Crystal & System & Method & Minimum Bi–Bi distance within the cluster [Å] & Closest contact with a surface Ge atom [Å] & net Bader charge of the cluster [e] & ms of the cluster (Hirshfeld, net) [μB] & Binding energy of the cluster to the surface, relative to the free cluster in the same frozen geometry (positive if bound) [eV] \\
\hline
Bi_4 on bare Ge(100)-p(2×2) featuring buckled surface dimers, no passivation & minimum-energy surface-parallel geometry & r2SCAN+rVV10 & 3.05 & 2.75 & 0.25 & 0.0 & 5.71 \\